Computed values

Mn$_{7}$B$_{3}$ (P6$_{3}$mc, #186) | r2SCAN | mean Bader basin volume (Mn): 10.7 Å³ | mean Bader basin volume (B): 10.0 Å³
Gd$_{2}$CaK$_{7}$B$_{15}$O$_{30}$ (R32, #155) | r2SCAN | mean Bader basin volume (K): 20.9 Å³ | mean Bader basin volume (Ca): 12.4 Å³ | mean Bader basin volume (Gd): 15.0 Å³ | mean Bader basin volume (B): 1.6 Å³ | mean Bader basin volume (O): 17.7 Å³
AuRh$_{6}$Nb$_{5}$ (Immm, #71) | r2SCAN | mean Bader basin volume (Nb): 13.3 Å³ | mean Bader basin volume (Rh): 17.1 Å³ | mean Bader basin volume (Au): 17.8 Å³
C$_{5}$H$_{3}$Ag$_{2}$N$_{3}$O$_{5}$ (P2$_{1}$/c, #14) | r²SCAN+rVV10 | mean Bader basin volume (Ag): 18.9 Å³ | mean Bader basin volume (C): 7.7 Å³ | mean Bader basin volume (O): 13.6 Å³ | mean Bader basin volume (N): 10.6 Å³ | mean Bader basin volume (H): 5.0 Å³